Simulation summary

r²SCAN gives oxygen interstitial defect in a-In-Zn-O, In/Zn = 5/1 (charge -2, as an oxide ion, with O bonded to In at 2.12 Å, In at 2.13 Å, In at 2.20 Å, Zn at 2.41 Å, In at 2.55 Å) (remark: a learned potential made the glass) a highest local vibrational mode frequency of the defect (harmonic, frozen host) of 523 1/cm and a net Bader charge of that oxygen atom of -1.29 e.